First-principles data

| formula | space group | system | method | remark | CBM effective mass [m0] | observed |
|---|---|---|---|---|---|---|
| Al3 As7 Ga4 | R3, No. 146 | - | LDA | doubtful: the result may owe much to the strain of another method's geometry | 0.06 | - |
| SrSiF6 | R-3 | - | PBEsol | - | 0.61 | - |
| Mg4WTe3O16 | C2 | - | r2SCAN | - | 0.57 | - |
| HfGeSi4N8 | Pm | - | WC | - | 0.82 | - |
| SnP | Cmc21 | - | rev-vdW-DF2 | doubtful | 0.11 | - |
| Cl6 Mn2 Pb1 | P-31m, No. 162 | ε_[0001] = +1%, uniaxial | r2SCAN | doubtful | 1.19 | - |
| alpha-B | R-3m, No. 166 | ε_[11-20] = +0.8%, uniaxial | HSE06 | doubtful: two programs disagree under PBEsol | 1.17 | unstrained B (β-rhombohedral, R-3m): electron mass 4.5 m_e |
| Al1 Ga1 Te2 | Cm, No. 8 | - | r2SCAN+D3(BJ) | doubtful | 0.28 | - |
| Na2Ta2Se3S | P3m1 | +2% biaxial strain in the (0001) plane, other dimensions held | r2SCAN | - | 0.57 | - |
| alpha-WCl<sub>6</sub> | - | - | HSE06+D3 | doubtful | 1.35 | - |
| Be4 Mg2 Se1 Te5 | Cm, No. 8 | under 2 GPa pressure | PBEsol | doubtful | 0.37 | - |
| Hg2 Pb3 S3 Te2 | I-4m2, No. 119 | in the unit cell of Cd<sub>3</sub>Hg<sub>2</sub>S<sub>3</sub>Te<sub>2</sub> | r2SCAN | - | 0.40 | - |
| ScInSi2O7 | Imma | -3% biaxial strain in the (001) plane | LAK | - | 0.63 | - |
| Cl4 Cu4 I2 K1 Rb1 | Pm, No. 6 | - | HSE06 | - | 0.37 | - |
| SrCaTiO4 | Cmcm | on the lattice of SrCaGeO4 | EV93 | doubtful | 0.62 | - |
| Ge2 O8 Ti1 Zr1 | I-4, No. 82 | - | mBJ | doubtful | 5.41 | - |
| Br1 Ga1 N1 | C2/m, No. 12 | - | MVS | - | 0.56 | - |
| Al3 As4 In4 P3 | R3m, No. 160 | under 1.5 GPa pressure | r2SCAN | - | 0.10 | - |
| Br1 Li1 O2 | P4<sub>2</sub>/ncm, No. 138 | - | r2SCAN+D3(BJ) | - | 0.99 | - |
| wurtzite CdS | P63mc | +2% biaxial strain in the (10-10) plane, other dimensions held | rSCAN | - | 0.14 | unstrained CdS (hexagonal, P63mc): electron mass 0.21 m_e |
| C<sub>6</sub>H<sub>4</sub>BrN<sub>3</sub> | Fdd2, No. 43 | - | rVV10 | doubtful | 1.26 | - |
| C<sub>8</sub>H<sub>5</sub>FN<sub>2</sub>O<sub>6</sub> | P-1, No. 2 | - | r2SCAN+D3(BJ) | doubtful | 9.15 | - |
| Ag1 Cl3 Na2 | P-3m1, No. 164 | - | PBEsol | - | 0.37 | - |
| Ba2 O6 Pb1 Ti1 | Fm-3m, No. 225 | +3% biaxial strain parallel to (001) | vdW-DF-C09 | - | 0.33 | - |
| Al2 In1 P2 Sb1 | Cm, No. 8 | - | mBEEF | doubtful | 0.38 | - |
| Ga1 Se3 Y1 | Pnma, No. 62 | - | r2SCAN | doubtful | 0.37 | - |
| Ba3 O9 Ti2 Zr1 | Amm2, No. 38 | -1% biaxial strain parallel to (001) | LAK | - | 0.71 | - |
| C<sub>10</sub>H<sub>8</sub>I<sub>2</sub>F<sub>2</sub>N<sub>2</sub>Pt | P-1, No. 2 | under 0.5 GPa pressure | LDA | doubtful | 2.18 | - |
| Ge2 Se1 Te1 | Pmn2<sub>1</sub>, No. 31 | - | rev-vdW-DF2 | doubtful: the gap is so narrow that the bands may be inverted | 0.25 | - |
| Lu2 Na1 Nb1 O6 | P2<sub>1</sub>/c, No. 14 | - | PBEsol | - | 1.50 | - |
| Br4 Ge1 Pb1 | C2/m, No. 12 | - | optB88-vdW | - | 0.38 | - |
| In2 Se5 Sr2 | Ima2, No. 46 | - | r2SCAN | - | 0.28 | - |